{"formula": "Be2Sn2P3As", "sg": "C2, No. 5", "case": "tin-site silicon, 1 out of 12", "xc": "HSE06", "calculated widest band gap in the vicinity of the Fermi level [eV]": 1.519, "calculated HOMO-LUMO gap [eV]": 1.519}
{"formula": "Ni2AlP", "sg": "P21/c, No. 14", "case": "(010) slab, 10.9 Å slab", "xc": "PBEsol", "surface formation energy [J/m²]": 1.69}
{"formula": "NbFeP", "sg": "Pnma, No. 62", "case": "(010) slab, 7.1 Å slab", "xc": "LDA", "work function Φ [eV]": 4.67}
{"formula": "Pd5Al2", "sg": "C2/c, No. 15", "case": "palladium-site platinum (12-fold site), 1 out of 20", "xc": "HSE06", "substitution energy E_sub [eV]": -0.10}
{"formula": "La2Pt2Au", "sg": "P4/mbm, No. 127", "case": "(101) slab, 12.1 Å slab", "xc": "r²SCAN", "work function Φ [eV]": 2.69}
{"formula": "YPdZnGe2", "sg": "I-4m2, No. 119", "case": "germanium-site antimony, 1 out of 10", "xc": "HSE12s", "density of electronic states g(E) within roughly 0.4 eV on either side of the Fermi level [states/eV per atom]": 0.176}
{"formula": "Ag3Cu", "sg": "P4/nmm, No. 129", "case": "(100) slab, 5.7 Å slab", "xc": "PBEsol", "calculated VBM–CBM gap [eV]": 0.00}
{"formula": "YCo2Zn", "sg": "R3m, No. 160", "case": "(11-20) slab, 4.0 Å slab", "xc": "r²SCAN", "density of electronic states g(E) within roughly 0.2 eV on either side of the Fermi level [states/eV per atom]": 0.785, "spin polarisation of the electronic states near the Fermi level [%]": -45.96, "maximum spin magnetic moment on a single atom [Bohr magnetons]": 1.714}
{"formula": "CdPd8Te6", "sg": "Pm, No. 6", "case": "middle dopant pair", "xc": "PET-OMat-S (machine-learned potential)", "pair interaction energy (negative = attractive) [eV]": -0.003}
{"formula": "olivine-type CoPO4", "case": "cobalt-site nickel, 12.5% Ni doping", "xc": "HISS", "remark": "not the ground state", "calculated widest band gap in the vicinity of the Fermi level [eV]": 2.980, "calculated HOMO-LUMO gap [eV]": 2.980, "total spin magnetic moment of the cell [Bohr magnetons]": 29, "maximum spin magnetic moment on a single atom [Bohr magnetons]": 3.247}
{"formula": "TaNb4W5", "sg": "P4/mmm, No. 123", "case": "neutral vacancy on the tungsten sublattice (site 1 of 3), 40-atom supercell", "xc": "PBEsol", "density of electronic states g(E) within roughly 0.4 eV on either side of the Fermi level [states/eV per atom]": 0.753}
{"formula": "BaCa2RuFe2O9", "sg": "P3m1", "xc": "PBEsol+U", "density of electronic states g(E) within roughly 0.4 eV on either side of the Fermi level [states/eV per atom]": 0.522, "spin polarisation of the electronic states near the Fermi level [%]": 27.22, "maximum spin magnetic moment on a single atom [Bohr magnetons]": 4.034}
{"formula": "CaCu3O4", "sg": "Pm-3n, No. 223", "xc": "r²SCAN", "lattice parameter a [Å]": 5.538}
{"formula": "HfZrCu6", "sg": "R-3", "case": "(11-20) surface, 7.4 Å film", "xc": "HSE06", "calculated VBM–CBM gap [eV]": 0.00}
{"formula": "LaPd6Bi", "sg": "P4/mmm, No. 123", "case": "bismuth-site silicon, 1 out of 4", "xc": "PBEsol", "density of electronic states g(E) within roughly 0.4 eV on either side of the Fermi level [states/eV per atom]": 0.354}
{"formula": "PbRu2ZrO6", "sg": "R3, No. 146", "case": "neutral vacancy on the lead sublattice, 40-atom supercell", "xc": "MS-PBEl", "density of electronic states g(E) within roughly 0.4 eV on either side of the Fermi level [states/eV per atom]": 0.435, "spin polarisation of the electronic states near the Fermi level [%]": -60.01, "total spin magnetic moment of the cell [Bohr magnetons]": 9.998, "maximum spin magnetic moment on a single atom [Bohr magnetons]": 1.017}
{"formula": "Sn8Se5S3", "sg": "P1, No. 1", "xc": "r2SCAN+rVV10", "E_f [eV per atom]": -0.50}
{"formula": "Hf2CrIn", "sg": "P4/mmm, No. 123", "case": "(110) slab, 4.6 Å slab", "xc": "r²SCAN", "remark": "doubtful: the cells may be in different spin or electronic states, so their differences needn't come from the stated change", "work function Φ [eV]": 4.25}
{"formula": "HfPdGe", "sg": "P31m", "case": "Bi substituting for Ge (next to 6 Hf and 3 Pd), 1 in 9", "xc": "r²SCAN", "lattice parameter a [Å]": 6.795, "c-axis length [Å]": 3.890, "average distance from the impurity site to the 9 nearest atoms [Å]": 2.865, "relative change in mean atomic volume [%]": 2.576}
{"formula": "RuCoGaGe", "sg": "F-43m, No. 216", "case": "(110) slab, 8.3 Å slab", "xc": "HSEsol", "calculated VBM–CBM gap [eV]": 0.00}
{"formula": "Fe4Ni3", "sg": "P-1, No. 2", "case": "neutral vacancy on the nickel sublattice (site 2 of 3), 28-atom supercell", "xc": "HSE06", "remark": "doubtful: the cells may be in different spin or electronic states, so their differences needn't come from the stated change", "density of electronic states g(E) within roughly 0.4 eV on either side of the Fermi level [states/eV per atom]": 0.340, "spin polarisation of the electronic states near the Fermi level [%]": -39.60, "total spin magnetic moment of the cell [Bohr magnetons]": 56.32, "maximum spin magnetic moment on a single atom [Bohr magnetons]": 3.268}
{"formula": "Mn2In3", "sg": "P4/m", "xc": "AM05", "remark": "not the ground state", "density of electronic states g(E) within roughly 0.4 eV on either side of the Fermi level [states/eV per atom]": 0.673, "spin polarisation of the electronic states near the Fermi level [%]": -34.46, "maximum spin magnetic moment on a single atom [Bohr magnetons]": 3.663}
{"formula": "Ag3BiSe4", "sg": "I-42m, No. 121", "xc": "r2SCAN+SOC", "density of electronic states g(E) within roughly 0.4 eV on either side of the Fermi level [states/eV per atom]": 0.531}
{"formula": "ZrTiZnGa", "sg": "I-4m2, No. 119", "case": "(100) slab, 8.3 Å slab", "xc": "r²SCAN", "density of electronic states g(E) within roughly 0.2 eV on either side of the Fermi level [states/eV per atom]": 0.992}